Simulation summary

Cs2BaPbCl6 (P4/mmm), at 6 GPa
functional: PBE+D3
hole effective mass (harmonic mean over directions): 0.241 m_e

Ba3AsSb (Pm-3m)
functional: SevenNet-0 (machine-learned potential)
formation energy from the elements: -0.88 eV/atom

ScVGa₂ (Pmmm)
functional: LDA
DOS within ~0.2 eV of EF: 0.715 states/eV per atom
mean carrier speed at the Fermi energy: 3.065 10⁵ m/s

InAl₂P₃ (P3m1)
functional: PBE
remark: without LO-TO splitting
maximum zone-center phonon frequency (no LO-TO splitting): 428 1/cm

ZrTiMn4 (P-3m1)
functional: PBE
cell volume per atom: 13.5 Å³/atom

Sn₂Si₄C₅Ge (Pm), under uniaxial strain of -1% in the [100] direction
functional: PBE
DOS within ~0.4 eV of EF: 0.084 states/eV per atom
E(ε) − E(0): 1.158 meV/atom
applied uniaxial stress (σ > 0 for tension): -2.640 GPa

HfZrNbN3 (P3m1), +1.6% biaxial strain in the (0001) plane
functional: r2SCAN
cell parameter a: 3.243 Å
c: 7.658 Å
density ρ: 9.633 g/cm³
average nearest-neighbor distance: 2.240 Å
minimum first-shell distance around Hf: 2.220 Å
longest Hf–neighbour distance in the first coordination sphere: 2.269 Å

HfSSe (P3m1), P3m1 ordered phase, 50% dissimilar pairs
functional: PBE+D3(BJ)
theoretical band-gap energy: 0.55 eV